## CuAl (Pm-3m), +2.4% biaxial strain in the (001) plane
rSCAN results
remark: doubtful
energy relative to the unstrained cell: -6.535 meV/atom

## AlPtSn (No. 216)
PET-OMAD-S (machine-learned potential) results
shear modulus (Hill average): 29.41 GPa
Young's modulus (Hill average): 81.49 GPa
elastic constant C11: 150.5 GPa
elastic constant C12: 102.3 GPa
elastic constant C44: 33.59 GPa
Poisson's ratio (Hill average): 0.385

## AlHfTa (No. 46)
PBEsol results
bulk modulus: 150 GPa

## S2Se2TiZr (No. 164), at a pressure of 6 GPa
rVV10 results
volume: 20.4 Å³/atom

## In5LuRu (No. 123)
PBEsol results
resistivity at 300 K: 19.3 μΩ cm

## InSn2Zr (No. 123)
HSE06 results
volume: 23.3 Å³/atom

## FeHf3Mn2Sb6 (No. 162)
LAK results
remark: doubtful: it includes the strain energy of another functional's geometry
formation energy: -0.23 eV/atom

## Ga2SeTe2 (No. 109)
r²SCAN results
volume: 34.9 Å³/atom

## magnesium indium oxide (MgIn2O4) (No. 63)
optB88-vdW results
remark: doubtful: it includes the strain energy of another functional's geometry
formation energy: -2.04 eV/atom

## Ga2SSeTe2Zn (No. 1), -3% biaxial (100) strain at constant perpendicular cell length
r²SCAN results
mean distance to the nearest neighbour: 2.398 Å
shortest distance from S to its first shell of neighbours: 2.284 Å
longest distance from S to its first shell of neighbours: 2.336 Å

## AsIn4P3 (No. 156)
PET-OMat-S (machine-learned potential) results
remark: without LO-TO splitting
highest zone-center phonon: 311 cm-1

## Al2Ga3P6Tl (No. 156)
PBEsol results
elastic Debye temperature: 382.7 K